{"compound": "tetragonal LaBiOS2", "method": "the study of doping limits (r2SCAN+rVV10, against HSE06's band edges)", "Fermi-level limit for hole doping, measured upward from the top of the valence band [eV]": 0.69, "n-type Fermi-level pinning position below the conduction band edge [eV]": -0.46}
{"compound": "Ge3As2Se6", "space_group": "R-3m, No. 166", "method": "the study of doping limits (r2SCAN+rVV10, against HSE06's band edges)", "Fermi-level limit for hole doping, measured upward from the top of the valence band [eV]": -0.07}
{"compound": "Ca2NF", "space_group": "I41/amd", "method": "the study of doping limits (r2SCAN, against HSE06's band edges)", "Fermi-level limit for hole doping, measured upward from the top of the valence band [eV]": 0.45, "n-type Fermi-level pinning position below the conduction band edge [eV]": 0.60, "lower of the n-type and p-type doping limits [eV]": 0.45}
{"compound": "magnesium mercury selenide Mg2HgSe3", "space_group": "Cc, No. 9", "method": "the study of doping limits (r2SCAN+rVV10, against HSE06's band edges)", "Fermi-level limit for hole doping, measured upward from the top of the valence band [eV]": 0.32, "n-type Fermi-level pinning position below the conduction band edge [eV]": -0.06}
{"compound": "MgGa2SiN4", "space_group": "Pmn21, No. 31", "method": "the study of doping limits (r2SCAN, against HSE06's band edges)", "Fermi-level limit for hole doping, measured upward from the top of the valence band [eV]": 1.65, "n-type Fermi-level pinning position below the conduction band edge [eV]": 0.66}
{"compound": "kesterite Ag2ZnSnTe4", "method": "the study of doping limits (r2SCAN+rVV10, against HSE06's band edges)", "Fermi-level limit for hole doping, measured upward from the top of the valence band [eV]": -0.04, "n-type Fermi-level pinning position below the conduction band edge [eV]": 0.28}
{"compound": "KCuPtSe5", "space_group": "P21/m", "method": "the study of doping limits (r2SCAN+rVV10, against HSE06's band edges)", "Fermi-level limit for hole doping, measured upward from the top of the valence band [eV]": 0.94, "n-type Fermi-level pinning position below the conduction band edge [eV]": 0.92}
{"compound": "silver magnesium tin telluride Ag2MgSnTe4", "space_group": "I-42m, No. 121", "method": "the study of doping limits (r2SCAN, against HSE06's band edges)", "Fermi-level limit for hole doping, measured upward from the top of the valence band [eV]": 0.08, "n-type Fermi-level pinning position below the conduction band edge [eV]": 0.29, "lower of the n-type and p-type doping limits [eV]": 0.08}
{"compound": "magnesium indium sulfide Mg3In2S6", "space_group": "P-3m1, No. 164", "method": "the study of doping limits (r2SCAN+rVV10, against HSE06's band edges)", "Fermi-level limit for hole doping, measured upward from the top of the valence band [eV]": 1.26, "n-type Fermi-level pinning position below the conduction band edge [eV]": 0.33}
{"compound": "ordered Mg0.75Zn0.25S", "space_group": "Pmn21, No. 31", "method": "the study of doping limits (r2SCAN+rVV10, against HSE06's band edges)", "Fermi-level limit for hole doping, measured upward from the top of the valence band [eV]": 0.32, "n-type Fermi-level pinning position below the conduction band edge [eV]": 0.30, "higher of the two doping limits, each measured into the gap from its band edge [eV]": 0.32}
{"compound": "ordered Cd0.2Zn0.8Te", "space_group": "I-4, No. 82", "method": "the study of doping limits (r2SCAN+rVV10, against HSE06's band edges)", "Fermi-level limit for hole doping, measured upward from the top of the valence band [eV]": -0.53, "n-type Fermi-level pinning position below the conduction band edge [eV]": 0.35, "lower of the n-type and p-type doping limits [eV]": -0.53}
{"compound": "scandium molybdenum nitride Sc3MoN4", "space_group": "I-43m, No. 217", "method": "the study of doping limits (r2SCAN, against HSE06's band edges)", "Fermi-level limit for hole doping, measured upward from the top of the valence band [eV]": -0.02, "n-type Fermi-level pinning position below the conduction band edge [eV]": 0.40, "lower of the n-type and p-type doping limits [eV]": -0.02}